1. β-Si3N4(0001) with 6.0 OH and 6.0 NH per nm², etch step (*N)2(*NH)Si(OH) + H2O(g) → (*N)2Si(OH)2···*NH2 (H2O adding across the Si-N back bond (to *NH)), 1.50 nm² cell: r²SCAN+rVV10 (remark: the surface is metastable, as it has a lower form; charges from the smooth valence density) total Bader charge of the gas-derived atoms at the transition state -0.19 e, summed Bader partial charge of the atoms supplied by the gas (after reaction, before product desorption) -0.32 e
2. fluorine-covered α-cristobalite SiO2(101) at 4.9 F atoms/nm², etch step (*O)3SiF + FNO(g) → (*O)2SiF2 + *ONO (FNO breaking the Si-O back bond), supercell cross-section 1.63 nm²: r²SCAN+rVV10 (remark: charges from the smooth valence density) summed Bader partial charge of the atoms supplied by the gas (after reaction, before product desorption) -0.47 e
3. pristine wurtzite ZnO(10-10), etch step HF(g) → F (on 1 Zn) + H (on 1 O) (HF splitting its H-F bond, starting over Zn and O), supercell cross-section 1.34 nm²: r²SCAN+rVV10 (remark: charges from the smooth valence density) summed Bader partial charge of the atoms supplied by the gas (after reaction, before product desorption) -0.06 e
4. pristine AlN(10-10), etch step PF3(g) → F (on 1 Al) + PF2 (on 1 Al and 1 N) (PF3 breaking its P-F bond), supercell cross-section 0.93 nm²: r²SCAN+rVV10 (remark: charges from the smooth valence density) summed Bader partial charge of the atoms supplied by the gas (after reaction, before product desorption) -0.27 e